Calculations on half-Heusler PtGdSb with r²SCAN yield a formation enthalpy of -1.30 eV atom⁻¹.

Calculations on Sn₃In₂RuNb (#64) with r²SCAN yield a formation enthalpy of -0.05 eV atom⁻¹.

Calculations on HfMnSn2 (Cmmm) (no spin) with r²SCAN yield a formation enthalpy of 0.07 eV atom⁻¹.

With r²SCAN, we obtain for Nd2Tb4O9 (P2/m) a formation enthalpy of -3.75 eV atom⁻¹.

Calculations on RuNb2O7 (P63/mmc) with r2SCAN+rVV10 yield a formation enthalpy of -2.20 eV atom⁻¹.

With r²SCAN, we obtain for MoVC (#166) a formation enthalpy of -0.24 eV atom⁻¹.

With r²SCAN, we obtain for CuScO (P-1) a formation enthalpy of -2.15 eV atom⁻¹.

With r2SCAN+rVV10, we obtain for Ni₂NbP₂ (#164) a formation enthalpy of -0.77 eV atom⁻¹.

Calculations on Cu₅C₂S (#143) with r²SCAN yield a formation enthalpy of -0.01 eV atom⁻¹.

Calculations on Sn₅Cu₆O₁₆ (#2) with r2SCAN+rVV10 yield a formation enthalpy of -1.37 eV atom⁻¹.

With r²SCAN, we obtain for MoSr₃Te₅ (#38) a formation enthalpy of -1.15 eV atom⁻¹.

Calculations on Mg₂BaSbAs (#62) with HSE06+D3 yield a formation enthalpy of -1.02 eV atom⁻¹.

With r²SCAN, we obtain for AcPtPb (P63/mmc) a formation enthalpy of -0.86 eV atom⁻¹.

With r2SCAN+rVV10, we obtain for Ni₃Te₅ (#12) a formation enthalpy of -0.22 eV atom⁻¹.

Calculations on Al₃YS₆ (#14) with r2SCAN+rVV10 yield a formation enthalpy of -1.55 eV atom⁻¹.

Calculations on TiP₃N₆ (#15) with r2SCAN+rVV10 yield a formation enthalpy of -0.71 eV atom⁻¹.

With r²SCAN, we obtain for Cu₅Ir₃ (#194) a formation enthalpy of 0.10 eV atom⁻¹.

With r2SCAN+rVV10, we obtain for SnTiAg₂O₆ (#3) a formation enthalpy of -1.65 eV atom⁻¹.

Calculations on Ti₂CdS₄ (#227) with r²SCAN yield a formation enthalpy of -1.35 eV atom⁻¹.

Calculations on Hf₅C₂ (#194) with r²SCAN yield a formation enthalpy of -0.58 eV atom⁻¹.

With r2SCAN+rVV10, we obtain for LiC₃F₁₈P (#2) a formation enthalpy of -2.33 eV atom⁻¹.

With PBEsol, we obtain for HfN (#166) a formation enthalpy of -1.87 eV atom⁻¹. When HfN (B1, Fm-3m) is measured, the formation enthalpy is -88.2 kcal/mol (298 K).

Calculations on Zn₂Ba₃O₅ (#11) with r2SCAN+rVV10 yield a formation enthalpy of -2.42 eV atom⁻¹.

With r²SCAN, we obtain for SnInNb (#64) a formation enthalpy of -0.10 eV atom⁻¹.